When Mo2ZrCN2 (space group P3m1) (on the lattice of Hf2ZrCN2) is calculated with DFT (PBE), the density of states within about 0.2 eV of the Fermi level is 0.663 states/eV per atom.